Calculated properties

HSE06 hybrid DFT gives the Hf_Si-Cu_i complex in quartz (SiO2) (P3_221) (remark: the host may rearrange around Hf_Si–Cu_i(-1); shallow levels aren't counted) a q_min (most negative stable charge) of -1 e.

HSE06 hybrid DFT gives Sr_Hf in monoclinic HfO2 (P2_1/c) (remark: shallow levels aren't counted) a q_min (most negative stable charge) of -2 e.